{"formula": "diiron silicide(11-20) surface", "sg": "P-3m1", "case": "7.8 Å film", "xc": "DFT (r2SCAN)", "remark": "doubtful: it includes the strain energy of another functional's geometry", "γ_surf [J/m²]": 2.0}
{"formula": "BaCaZn(010) surface", "sg": "C2/m", "case": "6.7 Å film", "xc": "hybrid DFT (HSE06)", "near-Fermi-level density of states (DOS, window half-width ≈ 0.2 eV) [states/eV per atom]": 0.899}
{"formula": "RbCaBrI2(010) surface", "sg": "P2_1/m", "case": "9.2 Å film", "xc": "r2SCAN+SOC", "remark": "doubtful: it includes the strain energy of another functional's geometry", "γ_surf [J/m²]": 0.2}
{"formula": "Ag2Te2O7", "sg": "Imma", "xc": "DFT-PBEsol", "near-Fermi-level density of states (DOS, window half-width ≈ 0.4 eV) [states/eV per atom]": 0.330}